DFT results

C2 Cr3 Mo1 in Fmm2 by DFT (PBEsol) → heat of formation 0.06 eV/atom